Calculated properties

Crystal & Symmetry & Case & Functional & Remark & Result \\
\hline
C54 titanium digermanide & - & a < b < c & HSE06 & not checked against measurements & (ρ₀λ)_a, constant mean free path 13.4 ×10⁻¹⁶ Ω m²; product of bulk resistivity and electron mean free path for current along b, with constant mean free path 15.3 ×10⁻¹⁶ Ω m²; (ρ₀λ)_c, constant mean free path 15.4 ×10⁻¹⁶ Ω m²; direction-averaged ρ₀λ product (constant mean free path approximation) 14.6 ×10⁻¹⁶ Ω m² \\
wurtzite CdS & P63mc & Ti on Cd's site & HSE06 & this method missed its lab check & highest stable charge state 2 e; lowest charge state that is stable 0.00 e \\
the reaction CHNC(CH3)NC* → CH3C(N)NC* + CH* on Al/Co-terminated CoAl(110) & - & - & harmonic transition-state theory on optB88-vdW//rev-vdW-DF2 & the same calculation in rev-vdW-DF2 missed its lab check on barriers; the program warned about an electronic state & lg(k$_{rev}$/s⁻¹) at 300 °C, site-normalised, unit coverages -1.1 \\
B4-type GaN with 33.3% of its cation sites occupied by Sc, columnar dopant ordering along the c axis & - & Ga$_{32}$Sc$_{16}$N$_{48}$ supercell, zero stress & r²SCAN+rVV10 & - & V per cation 24.47 Å^3; c/a axial ratio 1.574; average internal parameter u 0.3861 \\
dissociation step N$_2$(a) → 2 N(a) over Rh(111) with an adlayer of 4.0 NH per nm² & - & 1.01 nm² surface supercell & harmonic transition-state theory on rev-vdW-DF2 & this method missed its lab check on clean surfaces' barriers & log10 k$_{fwd}$ (s⁻¹) at 200 °C -12.8; log10 k$_{fwd}$ (s⁻¹) at 300 °C -8.5; log10 k$_{fwd}$ (s⁻¹) at 400 °C -5.4; lg(k$_{rev}$/s⁻¹) at 300 °C, site-normalised, unit coverages -8.8; decadic logarithm of the reactive sticking coefficient at 300 °C in the absence of blocking by the layer -19.3 \\
aqueous reaction of HF with Si(NH$_2$)$_3$–NHSi(NH$_2$)$_3$ (a molecular model of silicon nitride) to cleave the Si–N linkage & - & explicit solvation by 3 further H2O, 1 mol dm⁻³ etchant, by an associative mechanism & PBE0-D3(BJ)/SMD//B3LYP-D4 & this method missed its lab check; the change with temperature is unreliable; probably overstates the barrier, as another protonated group would leave first; ωB97M-V's Si-N barriers are far below those from measured etch rates & log10(k$_{Eyring}$/s⁻¹) per bond at 80 °C with 1 mol/L etchant 5.4 \\
vacant O site near the amorphous SiO$_2$/monolayer MoS$_2$ interface & - & distance to interface 1 = 1.8 Å, in a-SiO$_2$, Si coordination number 2 & TASK & one site in one model; shallow levels aren't counted & stable charge state across the band gap of monolayer MoS$_2$ 0.00 e \\
amorphous multicomponent oxide with In, Ga and Zn cations in a mole ratio of 2:1:1 & - & O atom (bonded to 2 In and 2 Zn; 2.76 Å from the defect) at an O vacancy holding one H (charge -1; as H on metal; the missing O was bonded to 2 In and 2 Zn; nearest metals Zn at 1.5 Å, In at 2.1 Å, In at 2.2 Å, Zn at 2.4 Å and In at 3.4 Å) & LAK on r²SCAN geometries & such values missed their lab check; a learned potential made the glass; it may ionize in a larger cell; metals trap two of the electrons, and in HSE06 such forms are almost never as stable as charge +1 & NQCC C_Q for ¹⁷O -1.97 MHz \\
reaction SiH$_3$F(g) + e⁻ → SiH$_3$⁺(g) + F⁻(g) + e⁻ & - & - & ωB97M-V//ωB97X-D3(BJ) & not checked against measurements & thermochemical threshold E$_{th}$(0 K) 11.08 eV \\
elemental silicon (Si) & - & interstitial Ni (Ni$_\text{i}$), atoms exchanged with reservoirs of the pure elements & rev-vdW-DF2 with HSE06 band edges & a lower state may be missing; not checked against measurements & formation energy (E$_F$ = E$_g$/2) 0.75 eV; thermodynamically stable charge state at E$_F$ = E$_{VBM}$ + E$_g$/2 0.00 e \\
SiI$_3$OH adsorbed on the Si-terminated (112) surface of tetragonal WSi$_2$ & - & - & detailed balance with unit sticking on rev-vdW-DF2 & this method missed its lab check on binding energies & log10 of the rate constant for desorption in s⁻¹ at 200 °C 10.0; log10 of the rate constant for desorption in s⁻¹ at 300 °C 11.3; log10 of the rate constant for desorption in s⁻¹ at 400 °C 12.3 \\
HBr on Al-terminated gamma-TiAl(110) & - & - & detailed balance with unit sticking on rev-vdW-DF2 & this method missed its lab check on binding energies & log10 of the rate constant for desorption in s⁻¹ at 200 °C 11.5; log10 of the rate constant for desorption in s⁻¹ at 300 °C 11.9; log10 of the rate constant for desorption in s⁻¹ at 400 °C 12.2 \\
amorphous SiO$_2$ bearing 4.1 OH groups per square nanometer & - & N atom (in a molecule with no bond to the surface; bonded to H, C and N; donating an H bond to O) of intact adsorbed 1,2,4-triazole, adsorbate coverage of 0.69 per nm² & HSE06 ΔSCF on r²SCAN+rVV10 geometries & not checked against measurements; one small patch, and a learned potential made the glass; the surface is metastable, as it has a lower form & core-level N 1s binding-energy shift (relative to N bonded to H, C and N in gaseous triazole) -0.23 eV \\
non-crystalline In-Zn oxide of metal composition In:Zn = 2:1 & - & O atom (bonded to 2 In and 2 Zn at 2.01 to 2.26 Å), defect-free quenched configuration #2 & LAK on r²SCAN geometries & such values missed their lab check; a learned potential made the glass; the sign means little, as η is near 1 & NQCC C_Q for ¹⁷O -2.39 MHz \\
an isolated pair of neutral Te and Pb atoms & - & lowest electronic state found, the interaction energy over the bare nuclei's repulsion & scalar-relativistic r²SCAN & not checked against measurements; lacks spin-orbit coupling, which matters here & screening function at r = 2 Å 6.54e-05; screening function at r = 2.2 Å -6.81e-05; screening function at r = 2.4 Å -0.000136 \\
a C dangling bond (backed by three Si) near the interface of nitrided SiO2 on 4H-SiC(11-20) & - & 0.8 Å into the 4H-SiC from interface 1 & HSE06 & one site in one model & M$_{tot}$ (spin) for charge state -1 0.00 μB; C–Si bond length, the shortest bond of the C atom, in charge state -1 1.784 Å; intrinsic atomic orbital charge, C atom, q = -1 -1.25 e \\